First-principles data

formula	space group	functional	remark	formation enthalpy [eV atom⁻¹]
TaReSi	P6̄2m, No. 189	DFT (r2SCAN)	-	-0.5
Hf2ZrN	Cmmm	rev-vdW-DF2	doubtful: it includes the strain energy of another functional's geometry	-1.1
CdAlSbS	R3m, No. 160	DFT (r2SCAN)	-	-0.6
SnGe₄C₇	P3m1, No. 156	PET-OMat-S (machine-learned potential)	-	0.8
HgAlSe	P6̄m2, No. 187	DFT (LDA)	doubtful: it includes the strain energy of another functional's geometry	-0.3
Cu₃Al₂GaS₆	C2/m, No. 12	DFT (r2SCAN)	-	-0.7
TiNbCN	I-4m2	DFT (PBEsol)	-	-1.2
NbB₃	R3̄m, No. 166	RPA@r2SCAN	-	-0.4
AlPbO₃	P3̄1m, No. 162	DFT (r2SCAN)	-	-2.0
CsKScBiSe4	P2/m	DFT (LDA)	-	-1.2
IrNi	R3̄m, No. 166	RPA@r2SCAN	-	0.0
RbKNaP	P63mc	DFT (PBEsol)	-	-0.3